DFT results

We ran ωB97M(2)//PBE0-D3(BJ) on the gas-phase reaction Te(OiPr)2 → TeH(OiPr) + Me2CO (remark: not checked against measurements) and found that its enthalpy of activation, ΔH‡, at T = 298 K for one step is 183.4 kJ/mol.

When PF$_2$(ads) on NiAl(110) with Al/Ni termination is calculated with r²SCAN+rVV10//rev-vdW-DF2 (remark: the same calculation in rev-vdW-DF2 missed its lab check), the energy of formation from HF(g), PH$_3$(g) and H$_2$(g) is -1.86 eV.

We ran B2GP-PLYP-D3(BJ)//ωB97X-D3(BJ) on the gas-phase ion-pair formation e⁻ + ZnEtI → ZnI⁻ + C2H5⁺ + e⁻ (remark: not checked against measurements) and found that its reaction threshold energy from thermochemistry at 0 K is 8.57 eV.

We ran ωB97X-D3(BJ) on gaseous GaH2(NMe3)⁺ (singlet, cation of: dihydrido(trimethylamine)gallium) and found that its distance from central Ga to ligand H is 1.541 Å, its d(Ga–N) is 2.013 Å, its θ_H-Ga-H is 142 ° and its θ(H–Ga–N) is 109 °.

We ran DFT-PBEsol on iridium cluster (n = 4) on a bare alpha-phase MoO$_3$(010) substrate (most stable structure located, not reacted with the substrate) (remark: the same calculation in r2SCAN+rVV10 missed its lab check; rests on an intact structure that is metastable against reacting with the surface) and found that its E$_b$ = [n E$_{adatom}$/slab − E$_{cluster}$/slab − (n − 1) E$_{slab}$]/n is 0.63 eV, its reaction energy for cluster(N) → cluster(N−1) + isolated adatom, all adsorbed is 0.99 eV, its formation energy per metal atom (reference: bulk metal) is 2.66 eV, its E$_b$ = (E$_{slab}$ + n E$_{atom}$ − E$_{cluster}$/slab)/n is 5.72 eV and its energy required to break up into separate 2- and 2-atom clusters on the surface is 0.79 eV.

We ran ωB97X-D3(BJ) on gaseous CF4 (name: carbon tetrafluoride) and found that its ZPE correction is 0.467 eV, its harmonic frequency of the softest vibrational mode is 430 1/cm and its max. harmonic vib. freq. is 1289 1/cm.

We ran HISS on an O vacancy with added 2 H near the interface of amorphous HfO2 on amorphous In2O3 (2.0 Å into the amorphous HfO2 from interface 1) (remark: one site in one model; one charge is only metastable; the passivant doesn't stay bonded at the defect; the same calculation in HSE06 missed its lab check) and found that its defect level (+4/+2) above E$_V$ of a-In$_2$O$_3$ is 3.54 eV.

When an O atom (bonded to 1 Ga and 2 Zn; 3.88 Å from the defect) at an O vacancy (charge +2; the missing O was bonded to 1 In, 1 Ga and 2 Zn; nearest metals Ga at 2.4 Å, In at 2.5 Å, Zn at 2.5 Å, Zn at 2.8 Å and Ga at 3.2 Å) in reduced-density amorphous InGaZnO$_4$ (ρ = 5.53 g cm⁻³) is calculated with HSE06 on r²SCAN geometries (remark: such values missed their lab check; a learned potential made the glass), the nuclear quadrupole coupling constant C_Q of ¹⁷O is 5.24 MHz.

When the reaction Si-O + NH3 → Si-NH2 + H-O of one molecule with one Si-O bond in BPSG oxide with atomic ratios B/Si = 3/14 and P/Si = 2/14 (simulation cell Si$_{28}$B$_6$P$_4$O$_{75}$) (for one representative 1.61 Å Si–O bond, attacked Si coordinated by 4 O, leaving O by 2 Si, Si–O–Si angle 150°) is calculated with r²SCAN+rVV10 (remark: this method missed its lab check on reaction energies; the glass is a bond-switching model), the ΔE$_{rxn}$ (vs. free molecule + empty glass, negative = favourable) is 0.87 eV.

We ran harmonic transition-state theory on optB88-vdW//rev-vdW-DF2 on the elementary step CH$_3$C(C)CHC(C)CH$_3$* + * → CH$_3$C(C)CHC(C)CH$_2$* + H* on Ru(0001) (remark: the same calculation in rev-vdW-DF2 missed its lab check on barriers) and found that its lg(k$_{fwd}$/s⁻¹) at 200 °C is 2.4, its lg(k$_{fwd}$/s⁻¹) at 300 °C is 4.2, its lg(k$_{fwd}$/s⁻¹) at 400 °C is 5.5 and its log10(k$_{rev}$/s⁻¹) at 300 °C, per site at unit coverages is 5.4.

When an In atom (with a share of the trapped electrons; neighbours O at 2.15, 2.18 and 2.46 Å; nearest metal In at 2.81 Å; 2.0 Å from the defect) at an O vacancy (charge 0; the missing O was bonded to 2 In and 2 Zn; nearest metals In at 2.0 Å, In at 2.2 Å, Zn at 2.6 Å, Zn at 3.1 Å and In at 3.7 Å) in amorphous phase of In-Ga-Zn-O with 2:1:2 cation stoichiometry is calculated with DFT-r2SCAN (remark: not checked against measurements; a learned potential made the glass; it may ionize in a larger cell; with the core hole its sign may differ), the initial-state contribution to the In 1s binding energy shift from the average over In atoms in the defect-free film is 0.20 eV and the initial-state In 1s core-level binding energy shift relative to the same atom in the defect-free structure is -0.07 eV.

When the Na–Al pair (neutral atoms, isolated) (pair energy minus the sum of the isolated-atom energies, lowest state found) is calculated with scalar-relativistic MP2 (remark: not checked against measurements), the potential energy of interaction with the atoms 1.4 Å apart is 9.237 eV, the potential energy of interaction with the atoms 1.5 Å apart is 7.018 eV, the potential energy of interaction with the atoms 1.6 Å apart is 5.371 eV, the potential energy of interaction with the atoms 1.8 Å apart is 3.115 eV, the potential energy of interaction with the atoms 2 Å apart is 1.655 eV and the potential energy of interaction with the atoms 2.2 Å apart is 0.619 eV.

When gaseous Mo(MeCp)(NO) (name: (methylcyclopentadienyl)(nitrosyl)molybdenum) is calculated with binary-encounter-Bethe (BEB) theory on Hartree-Fock orbitals with an ωB97M-V threshold (remark: not checked against measurements; its ionization threshold is unsure; Hartree-Fock's electronic state may differ from DFT's; a ground state's spin is unsure), the electron-impact ionisation rate coefficient for Maxwellian electrons at kT = 2 eV is 1.1e-15 m³/s, the electron-impact ionisation rate coefficient for Maxwellian electrons at kT = 3 eV is 6.1e-15 m³/s, the electron-impact ionisation rate coefficient for Maxwellian electrons at kT = 5 eV is 3.2e-14 m³/s and the electron-impact ionisation rate coefficient for Maxwellian electrons at kT = 10 eV is 1.5e-13 m³/s.

When W migration by the vacancy mechanism in Zr in P63/mmc (on Zr's site, paired with a vacancy of Zr) is calculated with DFT-r2SCAN, the transition-state tungsten magnetic moment is 0.0 μB, the saddle-point relaxation volume is -21.4 Å^3 and the shortest W-Zr interatomic distance at the saddle point is 2.63 Å.

When thermal ALD of Al3Ti on Al-terminated Al3Ti(110) from Ti(N(CH3)2)2Cl2, then AlH3(N(CH3)3) (doses: 10 Pa for 2 s then 100 Pa for 10 s, with 5 s purges) is calculated with a mean-field microkinetic model on rev-vdW-DF2 (worse than guessing on published processes) (remark: this model missed its lab check; growth from the precursor alone may be false; the model has no sink for the precursor's carbon, so any that stays limits growth; some by-products' volatility is assumed; saturation is unsure, as dense layers rebuild the surface; the cycles deposit an excess of the co-reactant's metal, with solid AlN favoured; the co-reactant alone keeps depositing its own metal), the net Al deposition per ALD cycle at 100 °C is 630000 atoms/nm² and the net Ti deposition per ALD cycle at 100 °C is 0.046 atoms/nm².

We ran r²SCAN+rVV10//rev-vdW-DF2 on the elementary step CH$_4$* + * → CH$_3$* + H* on Ir(211) (remark: not checked against measurements) and found that its reaction energy for separately adsorbed reactants and products is -0.94 eV.